Calculated properties

formula	case	theory	remark	result
a-InGaZnO4	O atom (bonded to 1 In, 2 Ga and 1 Zn; 3.19 Å from the defect) at an O vacancy holding one H (charge -1; as H on metal; the missing O was bonded to 1 In, 1 Ga and 1 Zn; nearest metals In at 1.5 Å, Ga at 1.6 Å, Ga at 2.6 Å, Ga at 3.5 Å and Ga at 3.6 Å)	LAK on r2SCAN geometries	such values missed their lab check; a learned potential made the glass; the structure isn't a minimum in HSE06; metals trap two of the electrons, and in HSE06 such forms are almost never as stable as charge +1	¹⁷O quadrupole coupling constant (C_Q) -1.89 MHz
amorphous multicomponent oxide with In, Ga and Zn cations in a mole ratio of 10:1:1	O atom (bonded to 4 In at 2.09 to 2.38 Å), pristine, quenched model 4	r2SCAN with semicore states	such values missed their lab check; a learned potential made the glass	¹⁷O quadrupole coupling constant (C_Q) -1.39 MHz
amorphous multicomponent oxide with In, Ga and Zn cations in a mole ratio of 2:2:1	O atom (bonded to 2 In, 1 Ga and 1 Zn; 3.43 Å from the defect) at interstitial H (charge -1; as H on metal; nearest metals Ga at 1.7 Å, Zn at 1.7 Å, In at 3.0 Å, Ga at 3.0 Å and In at 3.2 Å)	HSE06 on r2SCAN geometries	such values missed their lab check; a learned potential made the glass; usually not the lowest form at this charge; includes a lasting rearrangement of the glass	¹⁷O quadrupole coupling constant (C_Q) 1.82 MHz
amorphous multicomponent oxide with In, Ga and Zn cations in a mole ratio of 2:1:1	O atom (bonded to 1 In, 1 Ga and 2 Zn; 2.26 Å from the defect) at an O vacancy (charge +2; the missing O was bonded to 3 In; nearest metals In at 2.2 Å, In at 2.5 Å, Ga at 2.7 Å, Zn at 2.7 Å and Zn at 2.8 Å)	LAK on r2SCAN geometries	such values missed their lab check; a learned potential made the glass; includes a lasting rearrangement of the glass; the sign means little, as η is near 1	¹⁷O quadrupole coupling constant (C_Q) 2.81 MHz
amorphous multicomponent oxide with In, Ga and Zn cations in a mole ratio of 5:1:3	O atom (bonded to 3 In and 1 Zn; 3.74 Å from the defect) at an O vacancy (charge +2; the missing O was bonded to 2 In and 2 Zn; nearest metals Zn at 2.3 Å, In at 2.6 Å, Zn at 2.8 Å, In at 2.8 Å and Ga at 3.1 Å)	HSE06 on r2SCAN geometries	such values missed their lab check; a learned potential made the glass; includes a lasting rearrangement of the glass	¹⁷O quadrupole coupling constant (C_Q) 1.60 MHz
amorphous multicomponent oxide with In, Ga and Zn cations in a mole ratio of 1:1:2	O atom (bonded to 1 In, 1 Ga and 1 Zn; 3.59 Å from the defect) at an O vacancy (charge 0; the missing O was bonded to 1 In and 2 Zn; nearest metals In at 1.8 Å, Zn at 1.8 Å, Zn at 2.2 Å, Zn at 2.8 Å and In at 3.4 Å)	r2SCAN	such values missed their lab check; a learned potential made the glass	¹⁷O quadrupole coupling constant (C_Q) 4.42 MHz; quadrupole asymmetry parameter η 0.40
amorphous oxide of In and Ga in the atomic ratio 1:5	O atom (bonded to 4 Ga; 3.08 Å from the defect) at interstitial H (charge -1; as a hydroxyl; nearest metals Ga at 2.3 Å, Ga at 2.4 Å, In at 2.6 Å, Ga at 2.8 Å and Ga at 3.0 Å)	r2SCAN	such values missed their lab check; a learned potential made the glass; metals trap two of the electrons, and in HSE06 such forms are almost never as stable as charge +1	¹⁷O quadrupole coupling constant (C_Q) -4.19 MHz; quadrupole asymmetry parameter η 0.36
amorphous multicomponent oxide with In, Ga and Zn cations in a mole ratio of 4:1:1	O atom (bonded to 2 In and 1 Ga; 3.36 Å from the defect) at interstitial H (charge +1; as a hydroxyl; nearest metals Zn at 2.5 Å, In at 2.6 Å, Ga at 2.6 Å, In at 2.7 Å and In at 3.0 Å)	LAK on r2SCAN geometries	such values missed their lab check; a learned potential made the glass	¹⁷O quadrupole coupling constant (C_Q) 4.39 MHz
amorphous multicomponent oxide with In, Ga and Zn cations in a mole ratio of 4:2:3	O atom (bonded to 2 In and 2 Zn; 3.57 Å from the defect) at an O vacancy holding two H (charge +2; as one H on metal and a hydroxyl; the missing O was bonded to 4 In; nearest metals In at 2.1 Å, In at 2.3 Å, In at 2.6 Å, In at 2.6 Å and In at 3.3 Å)	LAK on r2SCAN geometries	such values missed their lab check; a learned potential made the glass	¹⁷O quadrupole coupling constant (C_Q) -4.04 MHz
amorphous oxide of Ga and Zn in the atomic ratio 1:2	O atom (bonded to 2 Ga and 1 Zn; 3.10 Å from the defect) at an O vacancy holding one H (charge -1; as H on metal; the missing O was bonded to 4 Zn; nearest metals Zn at 1.6 Å, Zn at 1.8 Å, Zn at 1.9 Å, Zn at 2.1 Å and Zn at 2.9 Å)	r2SCAN	such values missed their lab check; a learned potential made the glass; it may ionize in a larger cell; metals trap two of the electrons, and in HSE06 such forms are almost never as stable as charge +1	¹⁷O quadrupole coupling constant (C_Q) 4.29 MHz; quadrupole asymmetry parameter η 0.18
amorphous In-Zn oxide (In:Zn = 1:1)	O atom (bonded to 1 In and 2 Zn; 3.83 Å from the defect) at an O vacancy holding two H (charge +2; as one H on metal and a hydroxyl; the missing O was bonded to 2 In and 1 Zn; nearest metals Zn at 1.9 Å, In at 2.0 Å, In at 2.3 Å, In at 3.2 Å and In at 3.4 Å)	HSE06 on r2SCAN geometries	such values missed their lab check; a learned potential made the glass	¹⁷O quadrupole coupling constant (C_Q) 3.63 MHz
amorphous multicomponent oxide with In, Ga and Zn cations in a mole ratio of 1:1:4	O atom (bonded to 4 Zn; 2.86 Å from the defect) at an O vacancy holding one H (charge -1; as H on metal; the missing O was bonded to 1 In, 1 Ga and 2 Zn; nearest metals Zn at 1.6 Å, In at 1.6 Å, Zn at 2.1 Å, Zn at 2.4 Å and Ga at 2.9 Å)	LAK on r2SCAN geometries	such values missed their lab check; a learned potential made the glass; it may ionize in a larger cell; metals trap two of the electrons, and in HSE06 such forms are almost never as stable as charge +1	¹⁷O quadrupole coupling constant (C_Q) -2.41 MHz
amorphous oxide of In and Zn in the atomic ratio 5:1	O atom (bonded to 3 In at 2.00 to 2.09 Å), pristine, quenched model 2	r2SCAN	such values missed their lab check; a learned potential made the glass	¹⁷O quadrupole coupling constant (C_Q) 4.41 MHz; quadrupole asymmetry parameter η 0.19
amorphous multicomponent oxide with In, Ga and Zn cations in a mole ratio of 1:2:1	O atom (bonded to 1 In, 2 Ga and 1 Zn; 2.84 Å from the defect) at interstitial H (charge -1; as H on metal; nearest metals Zn at 1.8 Å, In at 1.9 Å, Zn at 2.8 Å, Ga at 3.0 Å and Zn at 3.2 Å)	LAK on r2SCAN geometries	such values missed their lab check; a learned potential made the glass; usually not the lowest form at this charge; includes a lasting rearrangement of the glass; the sign means little, as η is near 1	¹⁷O quadrupole coupling constant (C_Q) -2.15 MHz
amorphous multicomponent oxide with In, Ga and Zn cations in a mole ratio of 3:1:2	O atom (bonded to 1 Ga and 3 Zn; 3.40 Å from the defect) at interstitial H (charge +1; as a hydroxyl; nearest metals Zn at 2.4 Å, In at 2.7 Å, In at 2.7 Å, In at 2.7 Å and Ga at 3.4 Å)	LAK on r2SCAN geometries	such values missed their lab check; a learned potential made the glass	¹⁷O quadrupole coupling constant (C_Q) -0.81 MHz
amorphous oxide of In and Ga in the atomic ratio 3:1	O atom (bonded to 3 In and 1 Ga; 3.97 Å from the defect) at interstitial H (charge +1; as a hydroxyl; nearest metals In at 2.5 Å, In at 2.7 Å, In at 2.7 Å, In at 2.9 Å and In at 3.0 Å)	HSE06 on r2SCAN geometries	such values missed their lab check; a learned potential made the glass; includes a lasting rearrangement of the glass	¹⁷O quadrupole coupling constant (C_Q) 2.33 MHz